First-principles data

r²SCAN+rVV10 predicts that V(NMe2)4 adsorbed on bare Cu(111) (coverage 1.14 per nm², intact) has a shortest N-Cu bond length between adsorbate and surface of 2.15 angstrom, a largest Δr(V–N) upon adsorption of 0.114 angstrom, a largest Δr(C–N) upon adsorption of 0.021 angstrom and a largest Δr(C–H) upon adsorption of 0.010 angstrom.